Calculated properties

r2SCAN predicts that CrMnIr6 [P4/mmm] has an electron occupation of the 3d subshell per chromium atom of 5.0, an E_F-referenced center of mass of the occupied Cr 3d partial DOS of -2.55 eV, an electron occupation of the 3d subshell per manganese atom of 5.6, an E_F-referenced center of mass of the occupied Mn 3d partial DOS of -3.04 eV, an electron occupation of the 5d subshell per iridium atom of 7.9 and an E_F-referenced center of mass of the occupied Ir 5d partial DOS of -3.69 eV.
r2SCAN+rVV10 predicts that MgHg3Te4 [#121] has a B/G of 3.19, a longitudinal sound velocity v_L of 2.94 km/s, a transverse sound velocity of 1.38 km/s, a Debye velocity of 1.55 km/s, a Debye characteristic temperature of 142 K and a κ_ph,min of 0.30 W/m-K.
r2SCAN+U+rVV10 predicts that Cu2GaCl6 [#12] has an E_hull of 46 meV per atom and a theoretical density of 3.15 g/cm^3.
r2SCAN gives Sc8SbAs3Te4 [#166] an average interband dielectric loss factor ε″ over the 800–2500 nm band of 6.6.